Simulation summary

* Y2MoRuB4 [Pmn2_1, #31]: r2SCAN meta-GGA formation energy from the elements -0.56 eV/atom